First-principles data

compound  space group  system  theory  remark  highest spin magnetic moment among all atomic sites [μ_B]
HfZrSi2O8  I-4  N substituting for O (N_O) (site 1 of 2), 1 of 16 replaced  PBE  doubtful  0.492